DFT (r2SCAN) gives an O atom (bonded to 2 In and 2 Zn; to 2 In and 3 Zn without the defect; 2.44 Å from the defect) at an O vacancy (charge +2; the missing O was bonded to 3 In; nearest metals In at 2.1 Å, In at 2.3 Å, In at 2.9 Å, Zn at 2.9 Å and Zn at 3.1 Å) in a-InZnO (In:Zn = 1:5) (remark: not checked against measurements; a learned potential made the glass; includes a lasting rearrangement of the glass; without the cell's charged background, about 0.2 eV higher per unit of positive charge; with the core hole its sign may differ) an O 1s XPS binding energy shift (initial-state approximation) referenced to the mean of all O sites in the defect-free film of -0.09 eV and a ΔEB(O 1s, initial state) with respect to the same site in the defect-free cell of -0.08 eV.